Simulation summary

TASK on r2SCAN geometries run on heavily sulfur-doped SiGe (F-43m, 1.5×10²¹ dopant atoms/cm³ on 6.25% of the silicon sites), non-SOC calculation, atomically ordered alloy, regular array of charge-neutral dopants, local symmetry -43m, undoped lattice constants from r2SCAN (remark: not checked against measurements; another form is close in energy, and other methods may prefer it; its carriers are neither clearly free nor bound) finished: energy of the L valley above the CBM (undoped) = 0.541 eV
HSE06 on r2SCAN geometries run on heavily cadmium-doped AlSb (F-43m, 1.1×10²¹ dopant atoms/cm³ on 6.25% of the aluminum sites), neutral dopants in a periodic supercell, lattice constants fixed at the undoped r2SCAN+rVV10 values, without SOC (remark: not checked against measurements) finished: energy of the L valley above the CBM (undoped) = 0.191 eV, doping shift ΔE_L − ΔE_c of the CB valley at L relative to the band edge = 0.027 eV, energy of the zone-centre electron valley measured from the conduction-band edge, without doping = 0.524 eV, change in Γ-valley energy upon doping, measured from the conduction band edge = 0.028 eV
r2SCAN meta-GGA run on magnesium-doped GaSb (F-43m) with a dopant concentration of 2.7×10²⁰ atoms/cm³ (1.56% of the gallium replaced), neutral dopants in a periodic supercell, lattice constants fixed at the undoped r2SCAN+rVV10 values, without SOC (remark: not checked against measurements) finished: energy of the L valley above the CBM (undoped) = 0.194 eV, doping shift ΔE_L − ΔE_c of the CB valley at L relative to the band edge = -0.009 eV, E_Δ − E_CBM (undoped, valley at k = 0.81 k_X) = 0.558 eV, doping-induced shift of the conduction band valley at 0.81 of the way from Γ to X relative to the band edge = -0.013 eV